Calculated properties

When the reaction [C6H5N]H* + Si(NCO)4 → [C6H5N]Si(NCO)3* + HNCO at a full inhibitor layer of aniline (bound by aniline → C6H6N* + ½ H2; 2.6 per nm²) on clean Mo(110) (at a gas pressure of 10 Pa, in a 1.54 nm² simulation cell) is calculated with transition-state theory on optB88-vdW//r2SCAN+rVV10 (remark: not checked against measurements; a higher saddle may lie on the way; no saddle was found; the products lie above the transition state; with estimated vibrations), the log10 of the site-normalised net rate (s⁻¹) at 150 °C, parallel reactions not considered is -6.9, the log10 of the site-normalised net rate (s⁻¹) at 250 °C, parallel reactions not considered is -6.8 and the log10 of the site-normalised net rate (s⁻¹) at 350 °C, parallel reactions not considered is -6.7.

We ran transition-state theory on optB88-vdW//r2SCAN+rVV10 on the reaction MoO2Cl2 → MoO2Cl* + Cl* at a full inhibitor layer of benzaldehyde (bound by benzaldehyde → benzaldehyde*; 2.2 per nm²) on pristine TiN(100) (at a gas pressure of 10 Pa, in a 1.78 nm² simulation cell) (remark: not checked against measurements; from a constrained structure, not a true saddle; its electronic state is in doubt; other bonds change too; the inhibitors move aside, over an unknown barrier; with estimated vibrations) and found that its log10 of the site-normalised net rate (s⁻¹) at 250 °C, parallel reactions not considered is 4.2, its log10 of the site-normalised net rate (s⁻¹) at 400 °C, parallel reactions not considered is 4.2 and its log10 of the site-normalised net rate (s⁻¹) at 550 °C, parallel reactions not considered is 4.1.

When the reaction Ru(tmm)(CO)3 → C7H5O3Ru* + H* (by C-H scission, and then H2O leaves to the gas; Ru(tmm)(CO)3 = tricarbonyl(trimethylenemethane)ruthenium) at a full inhibitor layer of aniline (bound by aniline + OH* → C6H6N* + H2O; 3.6 per nm²) on Co native oxide surface model: wurtzite CoO(0001), 5.7 OH/nm², all bridging (at a gas pressure of 10 Pa, in a 1.40 nm² simulation cell) is calculated with transition-state theory on HSE06-D3(BJ)//r2SCAN+rVV10 (remark: not checked against measurements; an upper limit; assumes that the by-product leaves freely; from a constrained structure, not a true saddle; other bonds change too; the final products' energy is unknown; the product isn't quite the equation's; with estimated vibrations), the log10 of the site-normalised net rate (s⁻¹) at 150 °C, parallel reactions not considered is -17.6, the log10 of the site-normalised net rate (s⁻¹) at 250 °C, parallel reactions not considered is -14.4 and the log10 of the site-normalised net rate (s⁻¹) at 350 °C, parallel reactions not considered is -12.2.

When the reaction CoCp2 → C10H9Co* + H* (by C-H scission; CoCp2 = bis(cyclopentadienyl)cobalt) at a full inhibitor layer of acetylacetone (enol) (bound by Hacac → C5H7O2* + ½ H2; 2.5 per nm²), less one molecule per cell, on clean Ru(0001) (at a gas pressure of 10 Pa, in a 1.57 nm² simulation cell) is calculated with transition-state theory on optB88-vdW//r2SCAN+rVV10 (remark: not checked against measurements; assumes that the H is carried off; with estimated vibrations), the log10 of the site-normalised net rate (s⁻¹) at 150 °C, parallel reactions not considered is 4.3, the log10 of the site-normalised net rate (s⁻¹) at 250 °C, parallel reactions not considered is 4.2 and the log10 of the site-normalised net rate (s⁻¹) at 350 °C, parallel reactions not considered is 4.2.

When the reaction Ru(tmm)(CO)3 → C7H5O3Ru* + H* (by C-H scission; Ru(tmm)(CO)3 = tricarbonyl(trimethylenemethane)ruthenium) at a full inhibitor layer of butylphosphonic acid (bound by BuPO3H2 → PC4H10O3* + ½ H2; 5.4 per nm²) on clean Co(0001) (at a gas pressure of 10 Pa, in a 1.47 nm² simulation cell) is calculated with transition-state theory on rev-vdW-DF2//r2SCAN+rVV10 (remark: not checked against measurements; from a constrained structure, not a true saddle; the final products' energy is unknown; the inhibitors move aside, over an unknown barrier; with estimated vibrations), the log10 of the site-normalised net rate (s⁻¹) at 150 °C, parallel reactions not considered is -93.0, the log10 of the site-normalised net rate (s⁻¹) at 250 °C, parallel reactions not considered is -75.5 and the log10 of the site-normalised net rate (s⁻¹) at 350 °C, parallel reactions not considered is -63.6.

When the reaction C5H13O2Si* + H2O → C5H14O3Si + H* at a full inhibitor layer of trimethoxy(propyl)silane (bound by Si(nPr)(OMe)3 + H* → SiC5H13O2* + CH4O; 2.0 per nm²) on amorphous WO$_{3}$, OH coverage 4.1 nm⁻² (native WOx model) (at a gas pressure of 10 Pa, in a 1.46 nm² simulation cell) is calculated with transition-state theory on HSE06-D3(BJ)//r2SCAN+rVV10 (remark: r2SCAN+rVV10 missed its lab check on layers' densities and losses; one patch of a glass that a learned potential made), the log10 of the site-normalised net rate (s⁻¹) at 150 °C, parallel reactions not considered is -9.7, the log10 of the site-normalised net rate (s⁻¹) at 250 °C, parallel reactions not considered is -7.8, the log10 of the site-normalised net rate (s⁻¹) at 350 °C, parallel reactions not considered is -6.5 and the log10 of the site-normalised net rate (s⁻¹) at 450 °C, parallel reactions not considered is -5.5.

When the reaction O-H* + HfCl4 → O-HfCl3* + HCl at a full inhibitor layer of ethanol (bound by EtOH + OH* → C2H5O* + H2O; 3.4 per nm²) on amorphous MoO$_{3}$ surface bearing 4.1 OH groups per square nanometer, a model of the native oxide on Mo metal (at a gas pressure of 10 Pa, in a 1.46 nm² simulation cell) is calculated with transition-state theory on HSE06-D3(BJ)//r2SCAN+rVV10 (remark: not checked against measurements; a structure isn't fully relaxed; from a constrained structure, not a true saddle; one patch of a glass that a learned potential made; the separated products may be too high; with estimated vibrations), the log10 of the site-normalised net rate (s⁻¹) at 150 °C, parallel reactions not considered is -4.6, the log10 of the site-normalised net rate (s⁻¹) at 250 °C, parallel reactions not considered is -0.6 and the log10 of the site-normalised net rate (s⁻¹) at 350 °C, parallel reactions not considered is 1.6.

We ran transition-state theory on r2SCAN+rVV10 on the reaction O-H* + Hf(NMe2)4 → O-Hf(NMe2)3* + HNMe2 (Hf(NMe2)4 = tetrakis(dimethylamido)hafnium) at a full inhibitor layer of isopropanol (bound by iPrOH + OH* → C3H7O* + H2O; 5.0 per nm²) on amorphous HfO2 with 6.7 OH per nm² (1.19 nm² cell, gas at 10 Pa) (remark: not checked against measurements; from a constrained structure, not a true saddle; one patch of a glass that a learned potential made; the final products' energy is unknown; with estimated vibrations) and found that its log10 of the site-normalised net rate (s⁻¹) at 150 °C, parallel reactions not considered is -47.3, its log10 of the site-normalised net rate (s⁻¹) at 250 °C, parallel reactions not considered is -39.3 and its log10 of the site-normalised net rate (s⁻¹) at 350 °C, parallel reactions not considered is -33.9.

We ran transition-state theory on rev-vdW-DF2//r2SCAN+rVV10 on the reaction Zr(NMe2)4 → Zr(NMe2)3* + NMe2* (Zr(NMe2)4 = tetrakis(dimethylamido)zirconium) at a full inhibitor layer of aniline (bound by aniline → C6H6N* + ½ H2; 2.7 per nm²) on clean W(110) (at a gas pressure of 10 Pa, in a 1.48 nm² simulation cell) (remark: not checked against measurements; an unconfirmed saddle; the product can fall back, so it assumes a further step that takes 1 s; with estimated vibrations) and found that its log10 of the site-normalised net rate (s⁻¹) at 150 °C, parallel reactions not considered is -22.4, its log10 of the site-normalised net rate (s⁻¹) at 250 °C, parallel reactions not considered is -19.4 and its log10 of the site-normalised net rate (s⁻¹) at 350 °C, parallel reactions not considered is -18.4.

We ran transition-state theory on rev-vdW-DF2//r2SCAN+rVV10 on the reaction RuCp2 → Ru(C5H5)* + C5H5* (RuCp2 = bis(cyclopentadienyl)ruthenium) on pristine TiC(100) (at a gas pressure of 10 Pa, in a 1.21 nm² simulation cell) (remark: this method missed its lab check on sticking probabilities; a lower path may exist; a structure isn't fully relaxed; the path was followed in a higher electronic state; with estimated vibrations) and found that its log10 of the site-normalised net rate (s⁻¹) at 150 °C, parallel reactions not considered is -17.7, its log10 of the site-normalised net rate (s⁻¹) at 250 °C, parallel reactions not considered is -14.3, its log10 of the site-normalised net rate (s⁻¹) at 350 °C, parallel reactions not considered is -12.0 and its log10 of the site-normalised net rate (s⁻¹) at 450 °C, parallel reactions not considered is -10.3.

We ran transition-state theory on optB88-vdW//r2SCAN+rVV10 on the reaction Ru(EtCp)2 → C14H17Ru* + H* (by C-H scission, on the surface's metal atoms; Ru(EtCp)2 = bis(ethylcyclopentadienyl)ruthenium) on bare tetragonal W2N(001), of the β-Mo2N type (1.46 nm² cell, gas at 10 Pa) (remark: r2SCAN+rVV10 missed its lab check on sticking probabilities; crowded by its periodic images; its electronic state is in doubt; the adsorbed molecule has a nearly broken bond; the slab has a lower form) and found that its log10 of the site-normalised net rate (s⁻¹) at 150 °C, parallel reactions not considered is 4.2, its log10 of the site-normalised net rate (s⁻¹) at 250 °C, parallel reactions not considered is 4.1, its log10 of the site-normalised net rate (s⁻¹) at 350 °C, parallel reactions not considered is 4.1 and its log10 of the site-normalised net rate (s⁻¹) at 450 °C, parallel reactions not considered is 4.1.

We ran transition-state theory on r2SCAN+rVV10 on the reaction O-H* + Cu(dmap)2 → O-Cu(dmap)* + Hdmap (Cu(dmap)2 = bis(1-dimethylamino-2-propoxo)copper) at a full inhibitor layer of (dimethylamino)trimethylsilane (bound by SiMe3(NMe2) + H* → SiC3H9* + C2H7N; 2.8 per nm²), less one molecule per cell, on amorphous SiO$_{2}$ with 4.1×10¹⁴ OH/cm² (at a gas pressure of 10 Pa, in a 1.45 nm² simulation cell) (remark: not checked against measurements; an unconfirmed saddle; one patch of a glass that a learned potential made; the slab has a lower form; with estimated vibrations) and found that its log10 of the site-normalised net rate (s⁻¹) at 150 °C, parallel reactions not considered is -1.6, its log10 of the site-normalised net rate (s⁻¹) at 250 °C, parallel reactions not considered is -1.6 and its log10 of the site-normalised net rate (s⁻¹) at 350 °C, parallel reactions not considered is -1.9.